Within r2SCAN+D3(BJ), C$_{6}$H$_{6}$N$_{2}$O$_{2}$Te [P$\bar{1}$] (external pressure of 0.5 GPa) (remark: without LO-TO splitting) is found to have a highest optical phonon frequency at Γ of 3464 cm-1.
Within PET-MAD-S 1.6 (machine-learned potential), Rb$_{2}$PtF$_{5}$ (rubidium platinum fluoride) [P4/mmm] (remark: without LO-TO splitting) is found to have a highest optical phonon frequency at Γ of 547 cm-1.